DFT results

formula, symmetry, system, method, remark, result
Ru2Co3, -, "(100) thin film, roughly 11 Å in thickness, a {211} face of the cubic parent, outermost ruthenium substituted with iron", PBEsol, doubtful, N(E) within ~0.2 eV of EF 1.307 states/eV per atom; spin polarisation in the vicinity of the Fermi level -16.00 %; largest local magnetic moment (spin contribution) 2.876 Bohr magnetons
monoclinic BaGaSnSb3(010) surface, P21/m, 6.7 Å slab, TASK, -, workfunction 3.96 eV
orthorhombic CsKAgSb(110) surface, Ama2, 7.7 Å slab, HISS, -, calculated band gap 0.00 eV
orthorhombic ScIr2Ga7, Fmmm, "Hg substitutional on Ga (HgGa) (4-fold site), on 1 of 21 sublattice sites", vdW-DF2, doubtful: it includes the strain energy of another functional's geometry, substitution energy E_sub 1.22 eV
tetragonal PdZn3, I4/mmm, -, r²SCAN, -, N(E) within ~0.4 eV of EF 0.222 states/eV per atom
hexagonal Sc4SnBiN2(11-20) surface, P-6m2, 5.0 Å slab, HSE06, -, N(E) within ~0.2 eV of EF 0.649 states/eV per atom
triclinic RuAs3(001) surface, P-1, 19.3 Å slab, SevenNet-l3i5 (machine-learned potential), -, specific surface energy 0.80 J/m2
monoclinic Hf4Ti2SiGe3, Cm, -, MACE-MPA-0 (machine-learned potential), -, ΔEf -0.63 eV per atom